DFT results

Within r2SCAN meta-GGA, CsZnAsSe4 [I-4] is found to have a ρ of 4.27 g cm⁻³ and an E_coh of 2.80 eV atom⁻¹.

rubidium nickel vanadium fluoride (Rb2NiVF6) [Fm-3m] was studied in r²SCAN+U, where its ρ equals 4.65 g cm⁻³ and its energy relative to the most stable decomposition products equals 39 meV per atom.